We ran LAK on r²SCAN geometries on an In atom (bonded to 5 O; 2.68 Å from the defect) at an O vacancy holding one H (charge -1; as H on metal; the missing O was bonded to 1 In, 1 Ga and 1 Zn; nearest metals Zn at 1.5 Å, Ga at 1.9 Å, In at 2.2 Å, Zn at 2.7 Å and In at 3.1 Å) in reduced-density amorphous InGaZnO4 (ρ = 5.24 g cm⁻³) (remark: such values missed their lab check, which had only other elements; a learned potential made the glass; metals trap two of the electrons, and in HSE06 such forms are almost never as stable as charge +1; the sign means little, as η is near 1) and found that its indium-115 quadrupolar coupling C_Q is 181 MHz.